TlAgBeF4 (P21/m) by r²SCAN → mean Bader basin volume (Tl) 25.9 Å³, mean Bader basin volume (Ag) 18.2 Å³, mean Bader basin volume (Be) 1.3 Å³, mean Bader basin volume (F) 13.8 Å³